{"compound": "barium gallium tantalum oxide (Ba4GaTaO8)", "space_group": "Cmmm", "method": "HSE06 hybrid DFT", "total magnetic moment per atom [Bohr magnetons per atom]": 0.00}
{"compound": "CeGeSi", "space_group": "I41md", "method": "r2SCAN meta-GGA", "remark": "the magnetic order is undecided", "total magnetic moment per atom [Bohr magnetons per atom]": 0.00}
{"compound": "Sc2SnTe4", "space_group": "C2/m", "method": "r2SCAN+rVV10", "total magnetic moment per atom [Bohr magnetons per atom]": 0.00}
{"compound": "Ba8Sb10O27", "space_group": "R3", "method": "r2SCAN meta-GGA", "total magnetic moment per atom [Bohr magnetons per atom]": 0.00}
{"compound": "tantalum niobium oxide (TaNbO5)", "space_group": "Pnma", "method": "r2SCAN meta-GGA", "total magnetic moment per atom [Bohr magnetons per atom]": 0.00}
{"compound": "yttrium indium telluride (YInTe3)", "space_group": "Ama2", "method": "r2SCAN meta-GGA", "total magnetic moment per atom [Bohr magnetons per atom]": 0.00}
{"compound": "sodium palladium carbide (Na2PdC2)", "space_group": "P-3m1", "method": "r2SCAN+rVV10", "total magnetic moment per atom [Bohr magnetons per atom]": 0.00}
{"compound": "Ruddlesden-Popper ZrBa2O4", "space_group": "I4/mmm", "method": "r2SCAN+rVV10", "total magnetic moment per atom [Bohr magnetons per atom]": 0.00}
{"compound": "silver magnesium gallium selenide (AgMg2GaSe4)", "space_group": "Pmn21", "method": "r2SCAN meta-GGA", "total magnetic moment per atom [Bohr magnetons per atom]": 0.00}
{"compound": "MgZn4O5", "space_group": "P3m1", "method": "r2SCAN meta-GGA", "total magnetic moment per atom [Bohr magnetons per atom]": 0.00}
{"compound": "magnesium mercury zinc sulfide (MgHgZn2S4)", "space_group": "I-42m", "method": "r2SCAN+rVV10", "total magnetic moment per atom [Bohr magnetons per atom]": 0.00}
{"compound": "HfSiTe3", "space_group": "Pnma", "method": "r2SCAN+rVV10", "total magnetic moment per atom [Bohr magnetons per atom]": 0.00}